Computed values

Pd2CuAgSn8 (space group I4/mmm) by hybrid DFT (HSE06) => formation energy per atom -0.2 eV per atom
orthorhombic Ga2AlP2As (space group Imm2, No. 44) by SevenNet-0 (machine-learned potential) => elastic-constant Debye temperature TD 343.6 K